Computed values

DFT (r2SCAN) run on ZrNiAl in P-62m finished: spin polarization P of the electric current (P < 0 for minority spin) = 0.0 %, minimum plasma energy ħω_p over all directions = 1.12 eV, largest plasma energy ħω_p along any direction = 4.66 eV, resistivity–MFP product = 24.7 10⁻¹⁶ Ω m², resistivity times electron mean free path along the axis where the product is smallest = 9.4 10⁻¹⁶ Ω m², worst-axis ρλ product = 130.8 10⁻¹⁶ Ω m²
a calculation of effective masses (r²SCAN on HSE06's structure, without spin-orbit coupling) run on ordered Ga0.8Al0.2N in Imm2, No. 44 finished: hole effective mass in the lightest direction = 0.39 m_e, maximum eigenvalue of the hole effective-mass tensor = 10.53 m_e, energy separation between the highest and second-highest valence bands at the VBM k-point = 0.32 eV, minimum energy separation to the next conduction band for states near the CBM = 2.04 eV, closest approach in energy of the top valence band to the next lower band around the VBM = 0.01 eV
r²SCAN+rVV10 run on PbGeSe2 in R3m, No. 160 finished: cell volume per atom = 25.6 A^3/atom
r²SCAN+rVV10 run on Sc2SnI2 in R-3m finished: cell volume per atom = 30.6 A^3/atom
anisotropic Eliashberg theory in PBEsol run on LiZnAl2 in P4/mmm finished: critical temperature within the anisotropic Migdal–Eliashberg formalism = 0.3 K
r²SCAN+rVV10 run on NiAs-type vanadium phosphide finished: flat-surface solar absorptance = 47 %, plasmonic quality factor −ε1/ε2 at 1064 nm = 0.00, reflectance at 1064 nm = 57 %, luminous transmittance in daylight (10 nm film) = 27 %, reflectance contrast between polarisations at 1064 nm = 10 points, plasma frequency anisotropy ωp,mid/ωp,max along the principal axes = 0.73
r²SCAN+rVV10 run on Ga2Te2Se in Cc, No. 9 finished: cell volume per atom = 29.4 A^3/atom
DFT (r2SCAN) run on IrPS in Pmn21 finished: volumetric mass density = 9.04 g/cm3, ΔE vs. competing phases = 46 meV/atom, cohesive energy of the solid = 5.32 eV atom⁻¹ [experiment: IrPS (pyrite type): density = 9.4 g/cm³ (298 K, X-ray density)]
DFT (r2SCAN) run on Mg7HgTa4O18 in P3 finished: volumetric mass density = 6.91 g/cm3, ΔE vs. competing phases = 28 meV/atom, cohesive energy of the solid = 6.07 eV atom⁻¹
DFT (r2SCAN) run on scandium chromate in R-3, No. 148 finished: volumetric mass density = 2.50 g/cm3, ΔE vs. competing phases = -95 meV/atom, cohesive energy of the solid = 5.51 eV atom⁻¹
r²SCAN with independent particles and HSE06's gap, at 589 nm run on Rb3TeF in Pm-3m, No. 221 finished: double refraction at 589 nm (if that is longer than the direct-gap wavelength) = 0.000, index of refraction at λ = 589 nm (if hν is below the direct bandgap) = 2.00
r²SCAN+rVV10 run on RbPdTlAs2 in Cmcm, No. 63 finished: volumetric mass density = 6.57 g/cm3, ΔE vs. competing phases = 29 meV/atom, cohesive energy of the solid = 3.13 eV atom⁻¹
phonons alone in PBEsol, at 300 K run on molybdenum diphosphide in C2/m, No. 12 finished: electron mean free path λ (300 K) = 7.7 nm
r²SCAN+rVV10 run on LuScS3 in R3c, No. 161 finished: volumetric mass density = 4.74 g/cm3, ΔE vs. competing phases = 28 meV/atom, cohesive energy of the solid = 5.85 eV atom⁻¹
DFT (r2SCAN) run on Tb4Sb3 in I-43d (remark: 4f levels left out) finished: computed bandgap energy = 0.00 eV
DFT (r2SCAN) run on CuTh2N3 in Immm, No. 71 finished: volumetric mass density = 9.39 g/cm3, ΔE vs. competing phases = 109 meV/atom, cohesive energy of the solid = 6.35 eV atom⁻¹
DFT (r2SCAN) run on La2ZnSnO6 in P21/c, No. 14 finished: smallest principal value of the conduction-band effective mass tensor = 0.45 m_e, heaviest principal electron mass = 0.60 m_e, m*_DOS,e = 0.53 m_e, energy separation to the next conduction band at the CBM = 1.43 eV, minimum energy separation to the next conduction band for states near the CBM = 1.32 eV, energy of the lowest opposite-spin conduction state above the conduction band minimum = 0.00 eV
DD-r²SCANH with spin-orbit coupling run on LuAgCdSe3 in Imm2 finished: computed bandgap energy = 1.51 eV
r²SCAN+D4 run on NOClF4 in Cm, No. 8 finished: total magnetic moment per atom = 0.00 μB/atom
hybrid DFT (HSE06) run on anglesite (PbSO4) in Pnma finished: total magnetic moment per atom = 0.00 μB/atom
r²SCAN+rVV10 run on Cs3Ge3SbCl12 in R3m finished: E_form = -1.47 eV atom⁻¹
DFT (r2SCAN) run on Ti2RuC in I4mm, No. 107 finished: total magnetic moment per atom = 0.00 μB/atom
r²SCAN+rVV10 run on KSb in P21/c, No. 14 finished: volumetric mass density = 3.56 g/cm3, ΔE vs. competing phases = -42 meV/atom, cohesive energy of the solid = 2.43 eV atom⁻¹ [experiment: density = 3.571 g/cm³ (LiAs type, single crystal, X-ray density, X-ray diffraction)]
PBEsol, quasi-harmonic to first order run on LuCoC2 in Amm2 finished: average linear thermal expansion coefficient at 300 K (PBEsol) = 7.2 10⁻⁶/K, DFT-PBEsol average linear TEC in the range 300–1000 K = 8.5 10⁻⁶/K, average Grüneisen parameter at 300 K (PBEsol) = 1.35, thermal pressure coefficient αK_T at 300 K (PBEsol) = 3.76 MPa/K
r²SCAN+rVV10 run on Y3MgN in Pm-3m, No. 221 finished: E_form = -0.85 eV atom⁻¹
DFT (r2SCAN) run on FePTe in P21/c, No. 14 finished: E_form = -0.23 eV atom⁻¹
DFT (r2SCAN) run on CaCu2Si2 in I4/mmm finished: electrical resistivity due to phonon scattering at 300 K in the direction of highest conductivity, calculated with r²SCAN = 6.87 μΩ cm, resistivity anisotropy ρ_max/ρ_min (r2SCAN) = 1.41, ρph(77 K) from Ziman's formula with r2SCAN = 1.03 μΩ cm, phonon-limited (1/ρ)(dρ/dT) at T = 300 K from r2SCAN = 0.39 % per K, electron mean free time in the Drude model at 300 K = 16.2 fs, r2SCAN plasma frequency = 5.95 eV
hybrid DFT (HSE06) run on ordered Cd0.5Zn0.5O in I-42d, No. 122 finished: E_form = -1.26 eV atom⁻¹
a switching path (energies and Berry phases in r²SCAN) run on strontium pyroniobate in Cmc21, No. 36 finished: intrinsic coercive field = 2.7 MV/cm
DFT (r2SCAN) run on ScNb7 in Im-3m, No. 229 finished: total magnetic moment per atom = 0.00 μB/atom
r²SCAN+rVV10 run on OsSb2Te in P21/c, No. 14 finished: E_form = -0.14 eV atom⁻¹
r²SCAN+rVV10 run on stannous sulfate in Pnma, No. 62 finished: lowest zone-centre optical mode frequency = 36 cm⁻¹, highest Γ-point phonon frequency including LO–TO splitting = 1245 cm⁻¹, smallest eigenvalue of the total (electronic + ionic) static dielectric tensor = 11.06